{"formula": "Sc3MgC", "sg": "Pm-3m, #221", "xc": "r²SCAN", "remark": "the magnetic order is undecided", "largest local moment [μ_B]": 0.15, "magnetic polarization J [T]": 0.11, "absolute spin polarisation at the Fermi level [%]": 24}
{"formula": "AgGeAsSe3", "sg": "Cc, #9", "xc": "r²SCAN", "V/N [A^3/atom]": 24.4}
{"formula": "La4Gd4Cu4ZrTiO20", "sg": "P-1, #2", "xc": "HSE06, on the structure from r2SCAN+U", "optical dielectric constant": 4.74}
{"formula": "MoO(SO4)", "sg": "P4/n, #85", "xc": "HSE06", "theoretical VBM–CBM gap [eV]": 1.78}